DFT results

formula; system; method; remark; Ga 1s binding energy shift without final-state effects, relative to the Ga average in the defect-free film [eV]; initial-state ΔBE(Ga 1s) vs. the same atom without the defect [eV]
low-density amorphous InGaZnO4 (5.53 g/cm³); "Ga atom (bonded to 4 O; 3.96 Å from the defect) at an O vacancy holding one H (charge -1; as H on metal; the missing O was bonded to 3 In and 1 Zn; nearest metals In at 1.7 Å, Zn at 2.0 Å, In at 2.5 Å, In at 2.7 Å and In at 2.8 Å)"; r2SCAN; "not checked against measurements; a learned potential made the glass; it may ionize in a larger cell; metals trap two of the electrons, and in HSE06 such forms are almost never as stable as charge +1; without the cell's charged background, about 0.2 eV higher per unit of positive charge; with the core hole its sign may differ"; -0.04; -0.01
amorphous-phase Ga2O3; "Ga atom (bonded to 5 O; to 4 O without the defect; 2.51 Å from the defect) at interstitial H (charge -1; as a hydroxyl; nearest metals Ga at 2.5 Å, Ga at 2.5 Å, Ga at 2.6 Å, Ga at 2.7 Å and Ga at 2.7 Å)"; r2SCAN; "not checked against measurements; a learned potential made the glass; metals trap two of the electrons, and in HSE06 such forms are almost never as stable as charge +1; includes a lasting rearrangement of the glass; without the cell's charged background, about 0.2 eV higher per unit of positive charge; with the core hole its sign may differ"; 0.58; 0.00